rev-vdW-DF2 predicts that CH3O adsorbed on Ir(111) precovered with 7.8 CO per nm² (1.03 nm² cell) (remark: the layer rearranges into a higher form than its reference, and a lower one may exist) has a smallest bond length between O of the adsorbate and Ir of the surface of 2.16 angstrom, an internal C-H bond length of the adsorbate of 1.10 angstrom and an internal C-O bond length of the adsorbate of 1.44 angstrom.